aluminum nitride AlN in I4/mmm, No. 139, with -2% equibiaxial strain applied parallel to (001) by HSE06+D3(BJ) → calculated widest gap in the density of states around E_F 5.676 eV, calculated HOMO-LUMO energy gap ΔE_HL 5.676 eV; vs measured: unstrained AlN (wurtzite, P63mc): band gap 6.2 eV (298 K)